Simulation summary

Within PW91, neutral Nb on the Ni site (Nb_{Ni}) in NbNiSi (space group #216) (vs. pure elements, 24 atoms/cell) is found to have a formation energy of 2.2 eV.
Au at the Ag position (Au_{Ag}) in rocksalt AgCl (space group #225) (substitution level 1/16) was studied in r²SCAN (remark: doubtful: it includes the strain energy of another functional's geometry), where its substitution energy equals 1.3 eV.